Computed values

Li_Mg (site 1 of 2) in magnesium lead manganese oxide Mg₂PbMnO₆ (space group R3, no. 146) (1 in 8) was studied in hybrid DFT (HSE06), where its theoretical maximum gap around the Fermi energy equals 2.179 eV, its theoretical energy of the lowest unoccupied state relative to the highest occupied state equals 0.000 eV, its net spin magnetization integrated over the cell equals 11 μB and its maximum local spin moment equals 2.998 μB.
Within hybrid DFT (HSE06), As_P in Tl₃PO₄ (space group P6₃, no. 173) (1 in 4) is found to have a theoretical maximum gap around the Fermi energy of 3.420 eV and a theoretical energy of the lowest unoccupied state relative to the highest occupied state of 3.420 eV.